Simulation summary

DFT-PBE gives monoclinic Li2Ga2TaVS8 (C2/m, monoclinic) (remark: doubtful: it includes the strain energy of another functional's geometry) a mixing energy relative to LiGaVS4 and LiGaTaS4 in the Imma structure of -24.89 meV per atom.